## YScSb2, (001) thin film, ≈8-Å-thick layer, film plane {110} in the underlying cubic frame, outermost Sb exchanged for Bi
GGA-PBEsol results
calculated band gap: 0.00 eV

## TaPt4 [I4/m], (101) surface, 13.3 Å film
r²SCAN results
calculated band gap: 0.00 eV

## monoclinic Au3Sn2Bi [P21/m, #11], (100) face, 14.4 Å thick film
HSE results
calculated band gap: 0.00 eV

## tetragonal Ir3Rh2 [I4/mmm, #139], (110) face, 5.7 Å thick film
r²SCAN results
calculated band gap: 0.00 eV

## orthorhombic MgPd6Ag5 [Cmmm, #65], (010) face, 6.0 Å thick film
HSE results
calculated band gap: 0.00 eV

## monoclinic Cu2AlBS4 [C2, #5]
HSE results
calculated band gap: 3.05 eV

## monoclinic YSc5N6 [P2/m, #10]
optB88-vdW results
calculated band gap: 0.00 eV

## monoclinic Ti2HgBr4 [C2/m, #12]
HSE results
calculated band gap: 0.78 eV

## rhombohedral Cr3Fe [R-3m, #166], (0001) face, 4.8 Å thick film
GGA-PBEsol results
calculated band gap: 0.00 eV

## Bi2O2S [Pnnm]
GGA-PBEsol results
calculated band gap: 0.76 eV

## trigonal SnZnSSe [P3m1, #156], 2D form, 3-layer-thick film
rVV10 results
calculated band gap: 0.87 eV

## tetragonal Rb2MgCl2I2 [I4/mmm, #139]
HSE results
calculated band gap: 4.62 eV